Simulation summary

Crystal	Space group	Method	Energy of cohesion [eV/atom]	lab value
Pt₂B	#194	DFT-r2SCAN	6.02	-
Bi2CdS4	C2/m	DFT-r2SCAN	3.03	-
CsCl-type TlBr	Pm-3m	DFT-r2SCAN	2.67	cohesive energy = 111.5 kcal/mol (experimental atomization energy per formula unit)
rock-salt cobalt monoxide	#225	DFT-r2SCAN	4.86	cohesive energy = 911.8 kJ/mol (298 K)